Crystal  Case  Theory  Remark  Shortest bond length Co-Co [Å]  Longest bond length Co-Co [Å]  Bond length Co-Cl (to the adsorbate) [Å]
clean Co(0001) surface  surface Co atom (bonded to 9 Co, and to Cl of the adsorbate; level with the adsorbate-free surface's top heavy atom; one of 6 alike) beside reacted GaCl3 (split into ClGa (on Co) and 2 × Cl (on Co)), 1.19 nm⁻² coverage  r2SCAN+rVV10  other products may be lower  2.40  2.52  2.32